{"formula": "Si(110), with one H on each top Si atom, after adsorbing 3.2 HCl per nm²", "case": "1.25 nm² cell", "xc": "rev-vdW-DF2//r²SCAN+rVV10", "remark": "a rebuilt layer, which a real surface needn't reach; r2SCAN+rVV10 missed its lab check on level shifts", "ΔV_vac relative to the unmodified surface, referenced to the bulk-like potential in the slab interior [eV]": 0.55}
{"formula": "the aqueous cleavage of the Si-O bond of Si(OH)3-OSi(CH3)3 (a cluster model of a silylated oxide or low-k film) by F⁻", "case": "3 further explicit waters, etchant at 1 mol/L, associative path", "xc": "ωB97M-V/SMD//B3LYP-D4", "remark": "this method missed its lab check", "contribution of the gas-phase electronic energy to Δ‡G at T = 25 °C [kJ/mol]": -104.3, "solvation contribution to the Gibbs free energy of activation (implicit solvent, 25 °C) [kJ/mol]": 97.5, "ZPE contribution to ΔG‡ at 25 °C [kJ/mol]": 16.9, "thermal enthalpy term ΔH‡_therm of the Gibbs energy of activation at 25 °C [kJ/mol]": -7.4, "contribution of the entropy of activation to ΔG‡ at 25 °C (−TΔS‡) [kJ/mol]": 72.8}
{"formula": "amorphous In-Zn mixed oxide with a molar In-to-Zn ratio of 1:1", "case": "Zn atom (neighbours O at 1.92, 1.94 and 2.03 Å; H at 1.77 Å; nearest metal Zn at 2.73 Å; 1.77 Å from the defect) at an O vacancy holding one H (charge +1; as H on metal; the missing O was bonded to 1 In and 3 Zn; nearest metals Zn at 2.0 Å, In at 2.2 Å, Zn at 2.3 Å, In at 3.0 Å and Zn at 3.1 Å)", "xc": "r²SCAN ΔSCF", "remark": "not checked against measurements; a learned potential made the glass; includes a lasting rearrangement of the glass; without the cell's charged background, about 0.2 eV higher per unit of positive charge", "core-electron binding energy shift ΔCEBE of Zn 2p from the Zn mean in the defect-free film [eV]": 0.24}
{"formula": "ordered Hf0.5Zr0.5O2", "sg": "Pc, monoclinic", "case": "complex formed by an Al dopant on a Hf site and H at an interstitial site, polar orthorhombic phase, Hf and Zr in alternate (001) planes, charge +1, spin 1/2, about C1 symmetry, nucleus: O with 2 Hf at 2.06 to 2.13 Å and 1 Zr at 2.19 Å, 2.59 Å from the atom with the most spin", "xc": "PBEsol on HSE06 geometries", "remark": "a lower, rearranged state exists", "¹⁷O isotropic hyperfine coupling constant [MHz]": -9.25, "¹⁷O anisotropic HFCC A_aniso (A∥ = A_iso + 2A_aniso) [MHz]": -22.3, "nuclear quadrupole coupling constant of ¹⁷O [MHz]": 1.08, "spin-up minus spin-down electron count in the atom's Voronoi cell [electrons]": 0.143}
{"formula": "bond scission CH3OH* → CH3O* + H* on Mo(110) bearing 1.1 coadsorbed toluene per nm²", "case": "1.75 nm² cell", "xc": "rev-vdW-DF2", "remark": "this method missed its lab check on clean surfaces' barriers; any barrier to entering the layer is left out", "transition-state energy relative to the gas-phase reactant [eV]": -0.51}
{"formula": "beta-trisilicon tetranitride", "case": "complex formed by a C dopant on a N site and the N vacancy, on the N site with 3 Si neighbours at a mean 1.73 Å and the N site with 3 Si neighbours at a mean 1.74 Å, net spin 1 μB at charge +1 and 0 μB at charge 0, in a metastable form at charge +1", "xc": "hybrid DFT (HSE06)", "remark": "one charge is never the lowest (negative U)", "charge-state transition level (1+/0) referenced to the VBM [eV]": 0.99, "donor ionization energy (1+/0) [eV]": 4.78}
{"formula": "α-quartz germanium oxide", "sg": "P3121, trigonal", "case": "complex formed by the O vacancy and H at an interstitial site, charge +1, C1 symmetry, local vibrational mode: the 3rd highest of 4, a bend or wag of H across its bond to O, in a phonon gap", "xc": "DFT (r2SCAN)", "remark": "its lab check passed, but had no case like this", "change in harmonic vibrational frequency on ¹⁸O labelling of a neighbouring ¹⁶O atom [1/cm]": -6.1}
{"formula": "amorphous In-Ga-Zn-O (In:Ga:Zn = 2:3:1)", "case": "O atom (bonded to 1 In, 2 Ga and 1 Zn; 2.98 Å from the defect) at interstitial H (charge -1; as H on metal; nearest metals Ga at 1.6 Å, In at 2.0 Å, Zn at 3.0 Å, Ga at 3.1 Å and In at 3.5 Å)", "xc": "DFT (r2SCAN)", "remark": "such values missed their lab check; a learned potential made the glass; usually not the lowest form at this charge; includes a lasting rearrangement of the glass", "¹⁷O C_Q [MHz]": -3.64, "quadrupolar asymmetry": 0.49}
{"formula": "amorphous Ga-Zn oxide (Ga:Zn = 1:5)", "case": "H atom (neighbours Zn at 1.59 Å (which has 3 O), Zn at 1.88 Å (4 O); nearest O at 2.56 and 2.62 Å) at an O vacancy holding one H (charge 0; as H on metal; the missing O was bonded to 4 Zn; nearest metals Zn at 1.9 Å, Zn at 1.9 Å, Zn at 2.2 Å, Zn at 2.7 Å and Zn at 2.9 Å)", "xc": "DFT (r2SCAN)", "remark": "not checked against measurements; a learned potential made the glass; it may ionize in a larger cell; this form is never the stable one in HSE06", "¹H a_iso [MHz]": 59.4, "principal value of A(¹H) with the smallest magnitude [MHz]": 56.0, "second-strongest principal hyperfine coupling to the hydrogen-1 nucleus [MHz]": 56.3, "strongest principal hyperfine coupling to the hydrogen-1 nucleus [MHz]": 66.0}
{"formula": "elementary step HCl* → Cl* + H* on the Si-terminated IrSi(011) surface in the b < a < c axis setting, bearing 12.7 pre-adsorbed F per nm²", "case": "1.57 nm² cell", "xc": "rev-vdW-DF2", "remark": "this method missed its lab check on clean surfaces' barriers; the layer has a lower arrangement that the search missed; the surface itself rearranges; counts from the reactant's rearranged layer; the search may have missed a lower arrangement of the layer; may include a further rebuilding of the surface; the layer is metastable; only an estimate, as no saddle converged; the top lies below the separated reactants or products", "transition-state energy relative to that on the clean surface, both referenced to the gas phase [eV]": 0.08}
{"formula": "amorphous In-Ga mixed oxide with a molar In-to-Ga ratio of 2:1", "case": "O atom (bonded to 3 In and 1 Ga at 1.87 to 2.43 Å), defect-free, quenched sample 3", "xc": "HSE06 on r²SCAN geometries", "remark": "such values missed their lab check; a learned potential made the glass", "¹⁷O C_Q [MHz]": 3.60}
{"formula": "wurtzite beryllia", "sg": "P63mc, hexagonal", "case": "complex formed by the O vacancy and H at an interstitial site, charge -3, atom: Be with 1 H at 1.33 Å, 1 O at 1.80 Å and 4 Be at 1.89 to 2.04 Å, 1.3 Å from the defect", "xc": "HSE06 ΔSCF on r²SCAN geometries", "remark": "such values missed their lab check, which had only other elements", "Be 1s core-level shift (CLS) referenced to the ideal bulk crystal [eV]": -5.66}
{"formula": "gas-phase dissociative electron attachment e⁻ + P(NEt2)2(OH) → P(NEt2)(OH)⁻ + NEt2", "xc": "PBE0-D3(BJ)//ωB97X-D3(BJ)", "remark": "not checked against measurements", "Eth (thermochemical, 0 K) [eV]": 2.41}
{"formula": "the reaction Hf(CH3O)(MeCp)2(NH)* → Hf(CH3O)(MeCp)2N* + H* on Hf/N-terminated HfN(100)", "xc": "r²SCAN+rVV10//rev-vdW-DF2", "remark": "this method puts whole depositions too far uphill", "reaction energy with each species adsorbed separately [eV]": -0.36}
{"formula": "titanium mononitride", "sg": "Fm-3m, cubic", "case": "atomic Cu adsorbate on the (100)-oriented surface, unreconstructed, with the step along [010], on the vicinal (501) surface with terraces 10.5 Å wide, one Cu per 8.4 Å of step, with Cu in the terrace's middle, bonded to 1 N of the terrace and 2 Ti of the terrace", "xc": "r²SCAN+rVV10 on rescaled PBEsol geometries", "remark": "not checked against measurements", "relative energy ΔE with respect to the most favorable terrace site [eV]": 0.01}
{"formula": "WOCl4* → WCl4* + O* on I-precovered, Si-terminated tetragonal WSi2(112) (5.6 I/nm²)", "case": "1.24 nm² cell", "xc": "harmonic transition-state theory on rev-vdW-DF2", "remark": "this method missed its lab check on clean surfaces' barriers; the layer has a lower arrangement that the search missed; the barrier may be too high, as the path starts above the reactants' lowest state; the surface itself rearranges; the layer rearranges into a higher form than its reference, and a lower one may exist; may include a further rebuilding of the surface; may be too fast, as any rise to the separated fragments isn't counted", "log10 of the reactive sticking coefficient at 300 °C, neglecting site blocking by the layer": -10.6}